Calculated properties

LAK on r²SCAN geometries gives an O atom (bonded to 2 In and 1 Ga; to 3 In and 1 Ga without the defect; 3.33 Å from the defect) at an O vacancy holding one H (charge -1; as H on metal; the missing O was bonded to 3 In and 1 Ga; nearest metals Ga at 1.9 Å, In at 2.6 Å, In at 2.7 Å, In at 3.1 Å and Ga at 3.2 Å) in low-density a-InGaZnO4 (ρ = 5.53 g/cm³) (remark: such values missed their lab check; a learned potential made the glass; metals trap two of the electrons, and in HSE06 such forms are almost never as stable as charge +1; includes a lasting rearrangement of the glass) a ¹⁷O QCC (C_Q) of 4.83 MHz.

HSE06 on r²SCAN geometries predicts that an O atom (bonded to 3 In at 2.05 to 2.07 Å) in non-crystalline In–Ga–Zn oxide with [In]:[Ga]:[Zn] = 10:1:1 (quenched, defect-free, sample ID 3) (remark: such values missed their lab check; a learned potential made the glass) has a ¹⁷O QCC (C_Q) of 5.99 MHz.

LAK on r²SCAN geometries predicts that an O atom (bonded to 2 In, 1 Ga and 1 Zn; to 1 In, 1 Ga and 1 Zn without the defect; 3.11 Å from the defect) at interstitial H (charge -1; as a hydroxyl; nearest metals In at 2.7 Å, In at 2.8 Å, In at 2.9 Å, Ga at 2.9 Å and Ga at 2.9 Å) in non-crystalline In–Ga–Zn oxide with [In]:[Ga]:[Zn] = 2:1:1 (remark: such values missed their lab check; a learned potential made the glass; metals trap two of the electrons, and in HSE06 such forms are almost never as stable as charge +1; includes a lasting rearrangement of the glass) has a ¹⁷O QCC (C_Q) of -2.27 MHz.

HSE06 on r²SCAN geometries gives an O atom (bonded to 2 In and 1 Ga; 2.66 Å from the defect) at an O vacancy holding one H (charge +1; as H on metal; the missing O was bonded to 2 In and 2 Ga; nearest metals Ga at 2.0 Å, In at 2.1 Å, Ga at 2.3 Å, In at 2.7 Å and Ga at 3.3 Å) in non-crystalline In-Ga oxide of metal composition In:Ga = 3:1 (remark: such values missed their lab check; a learned potential made the glass) a ¹⁷O QCC (C_Q) of 4.39 MHz.

LAK on r²SCAN geometries predicts that an O atom (bonded to 3 Ga; 2.36 Å from the defect) at an O vacancy holding two H (charge +2; as one H on metal and a hydroxyl; the missing O was bonded to 2 In, 1 Ga and 1 Zn; nearest metals Zn at 2.0 Å, Ga at 2.1 Å, In at 2.5 Å, In at 2.9 Å and Ga at 3.2 Å) in amorphous In-Ga-Zn oxide (In:Ga:Zn = 1:2:1) (remark: such values missed their lab check; a learned potential made the glass) has a ¹⁷O QCC (C_Q) of 5.14 MHz.

HSE06 on r²SCAN geometries predicts that an O atom (bonded to 4 Ga at 1.91 to 2.23 Å) in amorphous-phase Ga2O3 (quenched, defect-free, sample ID 3) (remark: such values missed their lab check; a learned potential made the glass) has a ¹⁷O QCC (C_Q) of 2.41 MHz.

DFT (r2SCAN) predicts that an O atom (bonded to 3 In and 1 Ga; 3.59 Å from the defect) at interstitial H (charge -1; as a hydroxyl; nearest metals Ga at 2.4 Å, Zn at 2.6 Å, In at 2.7 Å, Ga at 2.8 Å and In at 2.9 Å) in non-crystalline In–Ga–Zn oxide with [In]:[Ga]:[Zn] = 3:2:1 (remark: such values missed their lab check; a learned potential made the glass; it may ionize in a larger cell; metals trap two of the electrons, and in HSE06 such forms are almost never as stable as charge +1) has a ¹⁷O QCC (C_Q) of -2.31 MHz and a η (EFG) of 0.30.

DFT (r2SCAN) predicts that an O atom (bonded to 3 In and 1 Zn; 3.69 Å from the defect) at interstitial H (charge +1; as a hydroxyl; nearest metals Zn at 2.3 Å, Zn at 2.4 Å, Zn at 2.4 Å, Zn at 2.6 Å and Zn at 2.6 Å) in non-crystalline In-Zn oxide of metal composition In:Zn = 1:3 (remark: such values missed their lab check; a learned potential made the glass) has a ¹⁷O QCC (C_Q) of -1.87 MHz and a η (EFG) of 0.79.

LAK on r²SCAN geometries predicts that an O atom (bonded to 2 Ga and 1 Zn; 3.46 Å from the defect) at interstitial H (charge -1; as a hydroxyl; nearest metals Ga at 2.4 Å, Ga at 2.4 Å, Zn at 2.9 Å, Ga at 2.9 Å and Ga at 3.3 Å) in non-crystalline Ga-Zn oxide of metal composition Ga:Zn = 5:1 (remark: such values missed their lab check; a learned potential made the glass; metals trap two of the electrons, and in HSE06 such forms are almost never as stable as charge +1) has a ¹⁷O QCC (C_Q) of 5.48 MHz.

DFT (r2SCAN) predicts that an O atom (bonded to 3 In and 1 Zn; to 3 In without the defect; 2.53 Å from the defect) at interstitial H (charge -1; as H on metal; nearest metals In at 2.0 Å, In at 2.1 Å, In at 2.3 Å, Zn at 2.8 Å and Ga at 3.4 Å) in non-crystalline In–Ga–Zn oxide with [In]:[Ga]:[Zn] = 5:1:3 (remark: such values missed their lab check; a learned potential made the glass; usually not the lowest form at this charge; the sign means little, as η is near 1) has a ¹⁷O QCC (C_Q) of 3.36 MHz and a η (EFG) of 0.97.

LAK on r²SCAN geometries predicts that an O atom (bonded to 1 In and 2 Zn; 2.67 Å from the defect) at an O vacancy holding two H (charge +2; as one H on metal and a hydroxyl; the missing O was bonded to 2 In and 2 Zn; nearest metals In at 2.0 Å, Zn at 2.5 Å, In at 2.8 Å, Zn at 3.1 Å and Zn at 3.5 Å) in non-crystalline In–Ga–Zn oxide with [In]:[Ga]:[Zn] = 1:1:2 (remark: such values missed their lab check; a learned potential made the glass) has a ¹⁷O QCC (C_Q) of 4.61 MHz.

LAK on r²SCAN geometries predicts that an O atom (bonded to 1 Ga and 3 Zn; 2.96 Å from the defect) at an O vacancy holding one H (charge -1; as H on metal; the missing O was bonded to 1 Ga and 3 Zn; nearest metals Ga at 1.8 Å, Zn at 1.9 Å, Zn at 2.2 Å, Zn at 2.6 Å and Zn at 3.3 Å) in non-crystalline In–Ga–Zn oxide with [In]:[Ga]:[Zn] = 1:3:6 (remark: such values missed their lab check; a learned potential made the glass; metals trap two of the electrons, and in HSE06 such forms are almost never as stable as charge +1) has a ¹⁷O QCC (C_Q) of 3.19 MHz.

LAK on r²SCAN geometries gives an O atom (bonded to 2 Ga and 2 Zn at 1.86 to 2.13 Å) in non-crystalline Ga-Zn oxide of metal composition Ga:Zn = 2:1 (quenched, defect-free, sample ID 1) (remark: such values missed their lab check; a learned potential made the glass) a ¹⁷O QCC (C_Q) of -1.66 MHz.

DFT (r2SCAN) predicts that an O atom (bonded to 3 Zn; to 1 Ga and 3 Zn without the defect; 3.35 Å from the defect) at interstitial H (charge +1; as a hydroxyl; nearest metals Ga at 2.3 Å, Zn at 2.4 Å, Ga at 3.3 Å, Zn at 3.3 Å and Zn at 3.4 Å) in amorphous In-Ga-Zn oxide (In:Ga:Zn = 1:3:2) (remark: such values missed their lab check; a learned potential made the glass) has a ¹⁷O QCC (C_Q) of 4.71 MHz and a η (EFG) of 0.18.

HSE06 on r²SCAN geometries gives an O atom (bonded to 1 In and 2 Ga at 1.88 to 2.18 Å) in non-crystalline In–Ga–Zn oxide with [In]:[Ga]:[Zn] = 4:2:3 (quenched, defect-free, sample ID 2) (remark: such values missed their lab check; a learned potential made the glass) a ¹⁷O QCC (C_Q) of 5.55 MHz.

LAK on r²SCAN geometries gives an O atom (bonded to 3 Ga; 2.75 Å from the defect) at interstitial H (charge -1; as H on metal; nearest metals Ga at 1.6 Å, Ga at 2.6 Å, Ga at 3.1 Å, Ga at 3.2 Å and Ga at 3.3 Å) in non-crystalline In-Ga oxide of metal composition In:Ga = 1:5 (remark: such values missed their lab check; a learned potential made the glass; usually not the lowest form at this charge) a ¹⁷O QCC (C_Q) of 5.67 MHz.